Simulation summary

We ran DD-PBE0 on one added water molecule (whole or as two hydroxyls) in amorphous In-Ga oxide (In:Ga = 3:1) (at a site beside a void where it rests at charge 0 as two hydroxyls, with O bonded to Ga at 1.95 Å, In at 2.14 Å, In at 2.30 Å, and O bonded to Ga at 1.88 Å, In at 2.24 Å, Fermi level at the conduction band minimum, against water vapour) (remark: a learned potential made the glass; not checked against measurements, and a related check on crystals missed; without dispersion; one site in one model; includes a lasting rearrangement of the glass) and found that its formation energy (charge 0) is -0.91 eV.
We ran r2SCAN on a Ga atom (neighbours O at 1.86, 1.90 and 1.91 Å; H at 1.59 Å; nearest metal Zn at 2.90 Å; 1.59 Å from the defect) at an O vacancy holding two H (charge +2; as one H on metal and a hydroxyl; the missing O was bonded to 1 Ga and 3 Zn; nearest metals Ga at 1.8 Å, Zn at 2.1 Å, Zn at 2.3 Å, Zn at 2.8 Å and Zn at 3.3 Å) in amorphous In-Ga-Zn oxide (In:Ga:Zn = 1:3:6) (remark: not checked against measurements; a learned potential made the glass; the structure isn't a minimum in HSE06; without the cell's charged background, about 0.2 eV higher per unit of positive charge; with the core hole its sign may differ) and found that its initial-state Ga 1s binding-energy shift (relative to its element's mean in the defect-free film) is 0.59 eV and its initial-state Ga 1s binding-energy shift (relative to the same atom without the defect) is 0.28 eV.
We ran r2SCAN+rVV10 on the band of the bend of OH bonded to three In (the higher in wavenumber of 2 such; 3 modes per cell) at the reacting site before the step O-H* + HfCl4 → O-HfCl3* + HCl on hydroxylated bixbyite In2O3(111), with 3.4 bridging OH per nm² (1.8 nm² cell) (remark: such values missed their lab check in r2SCAN+rVV10) and found that its harmonic wavenumber (intensity-weighted mean) is 644 cm-1 and its harmonic wavenumber with D in place of H is 489 cm-1.
When a Si atom (in a molecule with no bond to the surface; bonded to N and 3 C) of intact adsorbed SiMe3(NMe2) on amorphous SiO2 with 4.1 OH per nm² (coverage 0.69 per nm²) is calculated with PBEsol ΔSCF on r2SCAN+rVV10 geometries (remark: not checked against measurements; one small patch, and a learned potential made the glass; the surface is metastable, as it has a lower form), the core-level Si 2p3/2 binding-energy shift (relative to Si bonded to N and 3 C in gaseous SiMe3(NMe2)) is 0.09 eV.
When the reaction MoOCl4 → MoOCl4* (between the inhibitors) at a full inhibitor layer of butanal (bound by butanal → C4H7O* + ½ H2; 5.9 per nm²), less one molecule per cell, on bare Mo(110) (1.54 nm² cell, gas at 10 Pa) is calculated with transition-state theory on rev-vdW-DF2//r2SCAN+rVV10 (remark: not checked against measurements; from a constrained structure, not a true saddle; other bonds change too; the adsorbed precursor is ionized, so this holds only at about one per cell; the product can fall back, so it assumes a further step that takes 1 s; the top may be a constrained point on the way into the layer; with estimated vibrations), the log10 of the net rate per site in s⁻¹, ignoring competing reactions (250 °C) is -0.4, the log10 of the net rate per site in s⁻¹, ignoring competing reactions (400 °C) is -2.4 and the log10 of the net rate per site in s⁻¹, ignoring competing reactions (550 °C) is -4.4.
When a substitutional Ru dopant (Ru(Cu)) in fcc Cu is calculated with r2SCAN (remark: the same calculation in PBEsol missed its lab check), the isotropic principal value of the elastic dipole (positive if it expands the crystal) is 3.1 eV.
We ran a mean-field microkinetic model on RPBE//rev-vdW-DF2 (worse than guessing on published processes) on thermal atomic layer deposition of Ru on Ru(0001) using RuCl₄, O₂ and NH₃, pulsed in that order (doses: 10 Pa for 2 s then 100 Pa for 10 s then 100 Pa for 10 s, with 5 s purges) (remark: this model missed its lab check; no growth of Ru, with solid RuO2 favoured; that may be false, as this functional puts deposition too far uphill) and found that its net Ru growth per cycle (100 °C) is 0.00 atoms/nm² and its net Ru growth per cycle (200 °C) is 0.00 atoms/nm².
We ran r2SCAN on an interstitial O2 molecule in amorphous In-Ga oxide (In:Ga = 1:5) (charge 0, as a triplet O2 molecule, with O bonded to no metal, and O bonded to no metal) (remark: a learned potential made the glass) and found that its O-O bond length is 1.207 Å, its highest harmonic wavenumber of the defect's atoms, with the host held is 1578 cm-1 and its mean Bader charge of that O is -0.04 e.
We ran PBE0-D3(BJ)//ωB97X-D3(BJ) on the dissociation of gaseous AlH(OSiH₃) into AlH and SiH₃O (remark: not checked against measurements) and found that its bond dissociation energy at 0 K is 4.27 eV.
We ran r2SCAN+rVV10 on regular Zn–O bond near the interface between amorphous InGaZnO₄ and amorphous SiO₂ on top of it (0.6 Å into the amorphous SiO2 from interface 1, total charge 0, reaction: Zn-O + HF → Zn-F + H-O) (remark: one path at one site in one model; not checked against measurements) and found that its forward barrier is 1.12 eV, its reverse barrier is 0.09 eV and its reaction energy (final less initial state) is 1.02 eV.
We ran optB88-vdW//PBE0-D3(BJ) on the gas-phase reaction Al(Me-amd)(C2H5)2 → AlH(Me-amd)(C2H5) + C2H4 (Me-amd: N,N'-dimethylacetamidinate) (remark: the same calculation in ωB97M-V missed its lab check on main-group barriers) and found that its activation enthalpy at 298 K (one step) is 181.8 kJ/mol.
When the gas-phase dissociation GeH3Br → GeH2Br + H is calculated with CCSD(T)//ωB97X-D3(BJ) (remark: not checked against measurements), the bond dissociation energy at 0 K is 3.52 eV.
When the reaction Ga* + MoF6(g) → [1 Mo in Ga's place, with 3 F adsorbed]* + GaF3(g) at a top Ga atom (originally bonded to 3 O) on bare β-Ga2O3(010) (1.37 nm² cell) is calculated with r2SCAN+rVV10 (remark: not checked against measurements; the surface is metastable, as it has a lower form), the reaction energy of the conversion is -3.88 eV.
When the gas-phase dissociative ionization e⁻ + BMe2(OiPr) → BMe(OiPr)⁺ + CH3 + 2 e⁻ is calculated with ωB97M-V//ωB97X-D3(BJ) (remark: not checked against measurements), the thermochemical threshold energy at 0 K is 9.72 eV.
We ran ωB97X-D3(BJ) on the vapor-phase ligand metathesis of IrH(CO)₄ with SiH₂Cl₂ giving IrCl(CO)₄ and SiH₃Cl and found that its Ir-H distance (reacting bond in the first reactant) is 1.62 Å, its Ir-H Mayer bond order (reacting bond in the first reactant) is 0.76, its Hirshfeld charge on the Ir in the first reactant is -0.02 e, its Si-Cl distance (reacting bond in the second reactant) is 2.04 Å, its Si-Cl Mayer bond order (reacting bond in the second reactant) is 1.18 and its Hirshfeld charge on the Si in the second reactant is 0.35 e.
We ran HSE06 on an O monovacancy adjacent to a F-for-O substitution (V(O)–F(O)) in baddeleyite-type HfO₂ (in its lowest form at each charge) (remark: the supercell may bias an open shell's anisotropy; its two charges lie on unlike sites or axes; not checked against measurements) and found that its transition level above the valence band top at a hydrostatic volume change of -1.5% (+1/0) is 5.032 eV, its transition level above the valence band top at a hydrostatic volume change of +1.5% (+1/0) is 5.010 eV, its transition level above the valence band top at -2% biaxial strain in the (001) plane (+1/0) is 5.125 eV, its transition level above the valence band top at +2% biaxial strain in the (001) plane (+1/0) is 4.943 eV, its transition level above the valence band top at -1% strain under uniaxial stress along [100] (+1/0) is 5.043 eV and its transition level above the valence band top at +1% strain under uniaxial stress along [100] (+1/0) is 4.977 eV.
We ran TASK on r2SCAN geometries on 3C-SiC (F-43m) with As on 3.7% of the C sites (1.8×10²¹ cm⁻³) (periodic array of neutral dopants, at the undoped r2SCAN lattice, no spin-orbit coupling) (remark: not checked against measurements) and found that its Fermi level above the conduction band edge is 0.725 eV.
When the reaction Ru(tmm)(CO)3 → C7H5O3Ru* + H* (by C-H scission; Ru(tmm)(CO)3 = tricarbonyl(trimethylenemethane)ruthenium) at a full inhibitor layer of aniline (bound by aniline → aniline*; 1.8 per nm²) on bare Pt(111) (1.67 nm² cell) is calculated with rev-vdW-DF2//r2SCAN+rVV10 (remark: not checked against measurements; the inhibitors move aside, over an unknown barrier; the top may be a constrained point on the way into the layer), the transition-state energy (relative to the separated reactants) is 0.19 eV and the shift of the transition-state energy by the inhibitor (inhibited less uninhibited surface, each at its best site) is 2.51 eV.
When one He atom on free-standing monolayer 1H-MoS2 with one Mo vacancy (in its well within the opening) is calculated with r2SCAN+rVV10, the net spin moment is 0.00 μB.
We ran optB88-vdW//rev-vdW-DF2 on the elementary step cyclo[CH(SiI)CHCHCHCH]* → cyclo[CH(Si)CHCHCHCH]* + I* over Si-terminated PtSi(011) (lattice parameters b < a < c) (remark: the same calculation in rev-vdW-DF2 missed its lab check; the saddle has no imaginary mode on a rigid slab) and found that its activation barrier from the adsorbed reactant is 0.52 eV.
We ran HSE06 ΔSCF on r2SCAN geometries on a F-for-O substitution adjacent to a F-for-O substitution (F(O)–F(O)) in rutile TiO₂ (space group No. 136) (charge +2, atom: Ti with 5 O at 1.84 to 1.94 Å and 1 F at 2.11 Å, 2.1 Å from the defect) (remark: such values missed their lab check, which had only other elements) and found that its core-level Ti 2p binding-energy shift (relative to the perfect crystal) is -0.03 eV.
When an Al atom (bonded to 4 O at 1.74 to 1.79 Å; 4.3 Å into the amorphous Al2O3 from the interface) in a stack of Al₂O₃/As-terminated GaAs(001) is calculated with r2SCAN ΔSCF on HSE06 geometries (remark: atoms' shifts narrowly missed their lab check; one small model of the interface; the frozen core made Al's shifts 12% off in test molecules), the core-level Al 2p binding-energy shift (relative to the mean line inside the amorphous Al2O3) is -0.60 eV.
When the reaction InCl₂I(g) + e⁻ → InClI⁻(g) + Cl(g) is calculated with ωB97M-V//ωB97X-D3(BJ) (remark: not checked against measurements), the thermochemical threshold energy at 0 K is 0.36 eV.
We ran ωB97X-D3(BJ) on the transition state of the gas-phase ligand exchange TaBr5 + SiH2Cl2 → TaHBr4 + SiHBrCl2 (singlet path) and found that its Si-Br distance (forming bond) is 2.41 Å and its Si-Br Mayer bond order (forming bond) is 0.77.
When t-phase Hf₀.₅Zr₀.₅O₂ (P42/nmc) with 6.25% Al (cation-site basis) and 1.56% compensating O vacancies (O-site basis) (clamped to the polar phase's (111) plane at -2% biaxial strain, in its own lowest orientation, one quasi-random Hf15Zr15Al2O63 cell) is calculated with r2SCAN+rVV10 (remark: this method missed its lab check; the polar phase is strongly distorted; the tetragonal cell is distorted, and is tetragonal only on average), the energy relative to the polar Pca21 film is -13.6 meV per formula unit.
When free-standing α-Al₂O₃ in the corundum structure (R-3c, (0001) slab, thickness = 8 cation layers) (indexed on a 4.8 × 4.8 × 13.0 Å cell, with 1 × (O replaced by NH) on each face per 20 Å² cell) is calculated with r2SCAN+rVV10 (remark: not checked against measurements; sensitive to the arrangement of H), the magnitude of the difference between its faces' vacuum levels is 0.01 eV and the change in ionisation energy from the bare film (from the bulk band edge, mean of both faces) is -0.40 eV.
We ran HSE06 on wurtzite-structure AlN containing 16.7 at.% beryllium and 16.7 at.% titanium relative to total cations (stress-free, one quasi-random Al32Be8Ti8N48 cell) (remark: this method missed its lab check) and found that its calculated band gap (counting any defect levels) is 3.14 eV.
We ran binary-encounter-Bethe (BEB) theory on Hartree-Fock orbitals with an ωB97M-V threshold on gaseous SiH2(OEt)2 (name: diethoxysilane) (remark: not checked against measurements) and found that its total electron-impact ionization cross section at 12 eV is 0.152 Å², its total electron-impact ionization cross section at 15 eV is 1.17 Å², its total electron-impact ionization cross section at 20 eV is 4.49 Å², its total electron-impact ionization cross section at 30 eV is 10.1 Å², its total electron-impact ionization cross section at 50 eV is 15.1 Å² and its total electron-impact ionization cross section at 70 eV is 16.4 Å².
We ran rev-vdW-DF2 on an ordered monolayer of the phosphonic acid C2H7O3P (R-PO(OH)2 → RPO3H* + ½ H2, R = ethyl) on bare Co(0001) (3.17 molecules per nm², 1 per cell) (remark: not checked against measurements; uncertain by about 0.2 μB) and found that its change in the ferromagnetic slab's spin moment on coating is 0.0 μB per molecule.
When Ir_Ni in a-Ni₅₀Ta₅₀ (mean over sites) is calculated with r2SCAN (remark: a learned potential made the glass), the Bader charge of Ir is -1.60 e, the Bader volume of Ir is 19.5 Å³, the magnetic moment of Ir is 0.0 μB and the distance from Ir to its nearest atom is 2.48 Å.
When the C11b MoSi2(110) / 1 atomic plane of rock-salt TiN(001) / C11b MoSi2(110) junction (listed from the bottom up, matched at 6:12:6 surface cells, strained by up to 2.5%, each crystal's close-packed rows turned from the last one's by 3° then 3°) is calculated with RPBE (remark: the same calculation in r2SCAN missed its lab check; an idealized interface; a layer is distorted or partly rebuilt), the work of adhesion (between the TiN and the upper MoSi2) is 1.38 J/m².
When interstitial Si in CoSi2 (space group Fm-3m) is calculated with r2SCAN (remark: not checked against measurements; its lowest form is Si on Co's site plus Co interstitial; the vibrations may not be converged with the k-points), the Vineyard attempt frequency is 270 THz.